Calculated properties

C₂H₃HgClN (P2₁/m) by rVV10 -> lowest zone-center optical phonon frequency (negative if imaginary) 29.72 cm^-1
HfZn₆O₈ (Fm3̄m) by HSE06 hybrid DFT -> calculated Eg (direct) 2.943 eV, directionally averaged hole effective mass (harmonic mean) 0.845 m_e, Voigt–Reuss–Hill shear modulus 59.97 GPa, Young's modulus E in the Hill approximation 158.9 GPa, elastic constant C11 201.6 GPa, elastic constant C12 126.3 GPa
GaMg₃Sr₂ (R3̄m) by PET-OMat-S (machine-learned potential) -> V/N 29 Å³ per atom
InYSe₂ (R3m) by DFT (PBEsol) (remark: doubtful: the gap is so narrow that the bands may be inverted) -> electron effective mass m* 0.36 m_e
Nb₄AsP₃ (Cm) by r²SCAN+SOC -> formation energy from the elements -1.0 eV atom⁻¹
orthorhombic ScGdO₃ by DFT (PBEsol) -> net magnetization 1.4 μB per atom
Au₂TiYGe₂ (P3m1) by MACE-MPA-0 (machine-learned potential) -> V/N 19 Å³ per atom
MgAlIn2 (I-4m2), +3% biaxial strain in the (001) plane, other dimensions held by HSE06 hybrid DFT (remark: doubtful) -> strain energy 13.99 meV per atom